Within LAK on r2SCAN geometries, an In atom (bonded to 6 O; 3.66 Å from the defect) at an O vacancy holding one H (charge +1; as H on metal; the missing O was bonded to 2 In, 1 Ga and 1 Zn; nearest metals Ga at 1.8 Å, Zn at 2.1 Å, In at 2.2 Å, In at 2.5 Å and In at 3.4 Å) in a-InGaZnO (In:Ga:Zn = 3:2:1) (remark: such values missed their lab check, which had only other elements; a learned potential made the glass) is found to have an indium-115 quadrupolar coupling C_Q of 258 MHz. An In atom (bonded to 5 O at 2.09 to 2.21 Å) in a-InGaZnO (In:Ga:Zn = 2:3:1) (defect-free quenched configuration #7) was studied in LAK on r2SCAN geometries (remark: such values missed their lab check, which had only other elements; a learned potential made the glass), where its indium-115 quadrupolar coupling C_Q equals 262 MHz.